formula & space group & functional & result & experiment \\
\hline
Ni$_2$In$_3$ intermetallic & #164 & phonons alone in r2SCAN, at 300 K & conduction-electron mean free path at room temperature calculated with r2SCAN plus any correction for spin-orbit interaction 21.8 nm; resistivity due to electron-phonon scattering at room temperature 7.18 micro-ohm cm & - \\
CuSbSe & Pmn21 & the Boltzmann equation for a metal (on r2SCAN's electron-phonon coupling, with PBEsol's spin-orbit correction) & conduction-electron mean free path at room temperature calculated with r2SCAN plus any correction for spin-orbit interaction 4.8 nm; resistivity due to phonon scattering at room temperature, calculated with the r2SCAN functional and any correction for spin-orbit interaction 51.66 micro-ohm cm; ρ(300 K) for 8 nm × 8 nm wire (r2SCAN, SOC-corrected where applicable) 56.0 micro-ohm cm; Drude relaxation time at room temperature (r2SCAN, with any spin-orbit correction) 6.4 fs; ratio of the largest to the smallest principal resistivity 2.19; smallest principal value of the phonon-limited resistivity tensor at room temperature 42.28 micro-ohm cm & - \\
PaNi$_3$ intermetallic & #194 & the Boltzmann equation for a metal (on r2SCAN's electron-phonon coupling, with PBEsol's spin-orbit correction) & conduction-electron mean free path at room temperature calculated with r2SCAN plus any correction for spin-orbit interaction 8.9 nm; resistivity due to electron-phonon scattering at room temperature 22.05 micro-ohm cm; ρ(300 K) for 8 nm × 8 nm wire (r2SCAN, SOC-corrected where applicable) 31.0 micro-ohm cm; Drude relaxation time at room temperature (r2SCAN, with any spin-orbit correction) 19.1 fs; ratio of worst-direction to best-direction resistivity in r2SCAN, after any SOC correction 3.03; phonon-limited resistivity at room temperature along the most conductive direction (r2SCAN, with any spin-orbit correction) 17.12 micro-ohm cm & - \\
titanium aluminum carbide Ti$_5$Al$_2$C$_3$ & #166 & phonons alone in r2SCAN, at 300 K & conduction-electron mean free path at room temperature calculated with r2SCAN plus any correction for spin-orbit interaction 12.2 nm; resistivity due to electron-phonon scattering at room temperature 15.58 micro-ohm cm & - \\
Sc8N5 & R-3m & phonons alone in r2SCAN, at 300 K & conduction-electron mean free path at room temperature calculated with r2SCAN plus any correction for spin-orbit interaction 6.4 nm; resistivity due to electron-phonon scattering at room temperature 34.92 micro-ohm cm & - \\
Sc$_5$GeTe$_5$ & #12 & the Boltzmann equation for a metal (on r2SCAN's electron-phonon coupling, with PBEsol's spin-orbit correction) & conduction-electron mean free path at room temperature calculated with r2SCAN plus any correction for spin-orbit interaction 10.3 nm; resistivity due to phonon scattering at room temperature, calculated with the r2SCAN functional and any correction for spin-orbit interaction 37.28 micro-ohm cm; ρ(300 K) for 8 nm × 8 nm wire (r2SCAN, SOC-corrected where applicable) 56.1 micro-ohm cm; Drude relaxation time at room temperature (r2SCAN, with any spin-orbit correction) 20.8 fs; ratio of worst-direction to best-direction resistivity in r2SCAN, after any SOC correction 1.21; phonon-limited resistivity at room temperature along the most conductive direction (r2SCAN, with any spin-orbit correction) 33.94 micro-ohm cm & - \\
alpha-ZrSi & #62 & phonons alone in r2SCAN, at 300 K & conduction-electron mean free path at room temperature calculated with r2SCAN plus any correction for spin-orbit interaction 17.1 nm; resistivity due to electron-phonon scattering at room temperature 19.72 micro-ohm cm & resistivity 49.4 μΩ cm (B27) \\
Ta$_5$Mo$_3$ intermetallic & #123 & the Boltzmann equation for a metal (on r2SCAN's electron-phonon coupling, with PBEsol's spin-orbit correction) & conduction-electron mean free path at room temperature calculated with r2SCAN plus any correction for spin-orbit interaction 7.1 nm; resistivity due to phonon scattering at room temperature, calculated with the r2SCAN functional and any correction for spin-orbit interaction 12.27 micro-ohm cm; ρ(300 K) for 8 nm × 8 nm wire (r2SCAN, SOC-corrected where applicable) 17.9 micro-ohm cm; Drude relaxation time at room temperature (r2SCAN, with any spin-orbit correction) 9.6 fs; ratio of the largest to the smallest principal resistivity 2.04; smallest principal value of the phonon-limited resistivity tensor at room temperature 10.19 micro-ohm cm & - \\
strontium silver silicide SrAg$_6$Si$_2$ & #123 & phonons alone in r2SCAN, at 300 K & conduction-electron mean free path at room temperature calculated with r2SCAN plus any correction for spin-orbit interaction 14.4 nm; resistivity due to electron-phonon scattering at room temperature 11.16 micro-ohm cm & - \\
CaAg$_2$Au$_4$ intermetallic & #139 & the Boltzmann equation for a metal (on r2SCAN's electron-phonon coupling, with PBEsol's spin-orbit correction) & conduction-electron mean free path at room temperature calculated with r2SCAN plus any correction for spin-orbit interaction 12.0 nm; resistivity due to phonon scattering at room temperature, calculated with the r2SCAN functional and any correction for spin-orbit interaction 12.77 micro-ohm cm; ρ(300 K) for 8 nm × 8 nm wire (r2SCAN, SOC-corrected where applicable) 29.0 micro-ohm cm; Drude relaxation time at room temperature 12.3 fs; ratio of worst-direction to best-direction resistivity in r2SCAN, after any SOC correction 1.31; phonon-limited resistivity at room temperature along the most conductive direction (r2SCAN, with any spin-orbit correction) 11.76 micro-ohm cm & - \\
WAlB & Cmcm & the Boltzmann equation for a metal (on r2SCAN's electron-phonon coupling, with PBEsol's spin-orbit correction) & conduction-electron mean free path at room temperature calculated with r2SCAN plus any correction for spin-orbit interaction 12.3 nm; resistivity due to electron-phonon scattering at room temperature 23.96 micro-ohm cm; ρ(300 K) for 8 nm × 8 nm wire (r2SCAN, SOC-corrected where applicable) 29.5 micro-ohm cm; Drude relaxation time at room temperature (r2SCAN, with any spin-orbit correction) 20.3 fs; ratio of worst-direction to best-direction resistivity in r2SCAN, after any SOC correction 4.86; phonon-limited resistivity at room temperature along the most conductive direction (r2SCAN, with any spin-orbit correction) 14.12 micro-ohm cm & - \\
CaCuCd$_2$ intermetallic & #63 & phonons alone in r2SCAN, at 300 K & conduction-electron mean free path at room temperature calculated with r2SCAN plus any correction for spin-orbit interaction 12.0 nm; resistivity due to phonon scattering at room temperature, calculated with the r2SCAN functional and any correction for spin-orbit interaction 14.33 micro-ohm cm & - \\